Computed values

- Ca2RhAu3Ga4 [P-4m2], neutral Rh-on-Au antisite (4-fold site), 30-atom cell, from the pure elements: BEEF-vdW (remark: doubtful: it includes the strain energy of another functional's geometry) formation energy -1.01 eV
- famatinite-type Cu3AsSe4, Ag substituting for As, sublattice concentration 1/4: PBEsol ΔE_sub 0.48 eV
- K2CuBr3 [Pnma], neutral Br vacancy (site 1 of 3), 48-atom cell: PBEsol total magnetization of the cell 1 μ_B, max. atomic spin moment m_s 0.141 μ_B
- triclinic ordered Mg4.5Cd0.5Au3 [#1], intermediate pair: r2SCAN (remark: doubtful) density of electronic states g(E) within roughly 0.4 eV on either side of the Fermi level 0.308 states/eV per atom, defect pairing energy (negative when pairing is favourable) 0.095 eV
- CdZn2STe2 [P3m1]: mBEEF m_e* 0.14 m_0
- tetragonal Ta2Mo intermetallic [#123]: N12 density of electronic states g(E) within roughly 0.4 eV on either side of the Fermi level 0.948 states/eV per atom
- MgFeBi2O6 [R3], Sn substituting for Bi (site 2 of 2), 1 in 8: r2SCAN a-axis lattice constant 5.510 Å, c-axis lattice parameter 13.85 Å, average distance from the dopant site to its 6 nearest neighbors 2.124 Å, volume change per atom -0.757 %
- monoclinic strontium scandium telluride (SrSc2Te4) [#11], neutral Sr vacancy defect, relative to the pure elements, supercell of 28 atoms: LDA (remark: doubtful: it includes the strain energy of another functional's geometry) formation energy 5.13 eV
- trigonal ordered In0.625Ga0.375Se0.625S0.375 [#156]: rVV10 E_f -0.54 eV/atom
- wolframite-type indium vanadate [#13], P substituting for O (2-fold site), 6.25% P-doped: PBEsol+DMFT maximum dynamically screened moment of a d shell in the paramagnetic state 1.007 μ_B, maximum short-time (τ = 0) d-shell moment 1.651 μ_B
- trigonal hafnium titanium selenide (Hf2TiSe6) [#162], isolated sheet, 2-layer-thick film: r2SCAN+D3(BJ) IP 5.69 eV
- tetragonal YHfCu4 intermetallic [#123], Ag substituting for Cu (10-fold site), 6.25% Ag-doped: r2SCAN density of electronic states g(E) within roughly 0.4 eV on either side of the Fermi level 0.355 states/eV per atom
- orthorhombic Ta3GeN [#63]: r2SCAN density of electronic states g(E) within roughly 0.4 eV on either side of the Fermi level 0.399 states/eV per atom
- cubic zirconium cobalt germanide (Zr4Co7Ge6) [#229], Mn substituting for Zr, 25% Mn-doped: PBEsol+DMFT maximum dynamically screened moment of a d shell in the paramagnetic state 3.509 μ_B, maximum short-time (τ = 0) d-shell moment 3.670 μ_B
- hexagonal titanium gallium arsenide (Ti6Ga2As) [#189], Li substituting for Ga, 16.7% Li-doped: r2SCAN density of electronic states g(E) within roughly 0.4 eV on either side of the Fermi level 0.882 states/eV per atom
- tetragonal Al2GeTe [#122], (110) slab, t_film = 10.5 Å: PBEsol computed VBM–CBM gap 0.34 eV